1. Sc2AlGaW2O12 [P-3]: DD-r2SCANH computed band gap 4.3 eV
2. Sc2Zn2AsSbO2 [P4mm]: r2SCAN+rVV10 density of states within about 0.2 eV of the Fermi energy 0.142 states/eV per atom
3. MgZnGeS4 [I-4]: evGW0@PBEsol computed band gap 4.0 eV
4. CoGe2 [Cmce], +1.5% biaxial strain in the (001) plane, other dimensions held: WC density of states within about 0.4 eV of the Fermi energy 0.490 states/eV per atom